Simulation summary

monoclinic HfO2 (P21/c), F on O's site next to Sc on Hf's site, charge +1, spin 1/2, on the O site with 3 Hf at a mean 2.08 Å, about C1 symmetry, nucleus: Hf with 7 O at 2.04 to 2.23 Å, 2.23 Å from the atom with the most spin / r2SCAN on HSE06 geometries / net spin on the atom (in its Voronoi cell): -0.013 electrons